Simulation summary

When an O atom (bonded to 1 In, 1 Ga and 1 Zn; 2.15 Å from the defect) at interstitial H (charge -1; as a hydroxyl; nearest metals In at 2.5 Å, In at 2.7 Å, Zn at 2.8 Å, In at 2.8 Å and In at 3.1 Å) in InGaZnO$_4$ (amorphous, low density, 5.24 g/cm³) is calculated with r2SCAN (remark: such values missed their lab check; a learned potential made the glass; metals trap two of the electrons, and in HSE06 such forms are almost never as stable as charge +1; includes a lasting rearrangement of the glass), the ¹⁷O C_Q is 5.02 MHz and the asymmetry η$_Q$ of the quadrupole coupling tensor is 0.60.